1. (101)-oriented AlNb$_4$B surface (P4/mcc), 5.8 Å film: r2SCAN+rVV10 surface energy 2.89 J/m²